We ran r²SCAN+rVV10 on Sc2S5O13 [P-1] and found that its net magnetic moment μ is 0.00 μB per atom. When Ni4Be3Al [P4/mmm] is calculated with r²SCAN+rVV10, the net magnetic moment μ is 0.00 μB per atom. We ran GGA-PBEsol on LaPd₆Sn₄ [No. 187] and found that its net magnetic moment μ is 0.00 μB per atom. When Ca₇ZnTa₃₂O₈₈ [No. 5] is calculated with r²SCAN, the net magnetic moment μ is 0.00 μB per atom.